{"compound": "atomic O adsorbate on a bare amorphous Al2O3 slab", "system": "0.90/nm² coverage", "method": "ωB97M-V//r2SCAN+rVV10", "remark": "not checked against measurements; one small patch, and a learned potential made the glass", "adsorption energy (negative if bound) [eV]": -2.14, "E_ads (vs. ½ O2) [eV]": 0.54}
{"compound": "the aqueous cleavage of the Si-N bond of Si(OH)3-NHBH2 (a cluster model of SiBN) by HF", "system": "3 further explicit waters, etchant at 1 mol/L, associative path", "method": "ωB97M-V/SMD//B3LYP-D4", "remark": "this method missed its lab check", "ΔE_elec of the reactant complex vs. separated reactants [kJ/mol]": -34.5, "electronic energy of the first saddle point (Si–F bond making with H transfer) relative to the separated-reactant asymptote [kJ/mol]": -1.8, "ΔEel(separated reactants → intermediate adduct) [kJ/mol]": -31.3, "electronic energy ΔEel of the second TS (H transfer with rupture of the Si–N bond) referenced to the infinitely separated reactants [kJ/mol]": 10.7, "electronic energy of the post-reaction complex with respect to the separated reactants [kJ/mol]": -102.1}